compound; symmetry; method; ¹²¹Sb Mössbauer isomer shift [mm/s]
gold diantimonide (AuSb₂); Pa3̄; r²SCAN, calibrated; -2.21